Pt₄Rh₃Ni (I4/mmm) / r²SCAN / bulk modulus K 250 GPa
C₁₃H₁₆N₂O₂S (P1̄) / r2SCAN+rVV10 / modulus of elasticity in shear 6.2 GPa / tensile modulus 16.3 GPa / Poisson's ratio ν 0.31 / volumetric mass density 1.42 g/cm³ / incompressibility K 11.3 GPa / Ranganathan–Ostoja-Starzewski anisotropy index 9.8
MnGa2Cl8 (C2/m) / r2SCAN+U+rVV10 / maximum sphere-projected spin moment 4.50 μ_B
GaPOS₃ (P1) / HSE / calculated bandgap energy 4.1 eV
CaSr₅Ba₂ (Pbam) / r²SCAN / average volume per atom 57 Å^3/atom
RbSr2SbO5 (Immm) / r²SCAN / electron occupation of the 2p subshell per oxygen atom 5.2 / DOS-weighted average of E − E_VBM over occupied O 2p states -1.62 eV
Pd₃MnLa₂Sb₄ (P4̄m2) / r²SCAN / La 5d contribution to N(E_F) in states per eV per La atom 0.42 / La 4f contribution to N(E_F) in states per eV per La atom 0.058 / Mn 3d contribution to N(E_F) in states per eV per Mn atom 0.27 / Pd 4d contribution to N(E_F) in states per eV per Pd atom 0.19 / Sb 5s contribution to N(E_F) in states per eV per Sb atom 0.036 / Sb 5p contribution to N(E_F) in states per eV per Sb atom 0.20
AlGa₄Y (Pmma) / r²SCAN / first-neighbor distance r(Ga–Al) 2.70 Å / nearest-neighbour spacing d(Ga–Ga) 2.73 Å / first-neighbor distance r(Y–Ga) 2.96 Å